First-principles data

Calculations on the manganese–indium complex (Mn_Ga–In_Ga) in wurtzite GaN in P63mc, #186 (charge +1, spin 3/2, about C1 symmetry, nucleus: Mn with 4 N at 1.86 to 1.93 Å, part of the defect and with the most spin) with r2SCAN on HSE06 geometries (remark: not checked against measurements) yield a nuclear quadrupole coupling constant of ⁵⁵Mn of -54.9 MHz.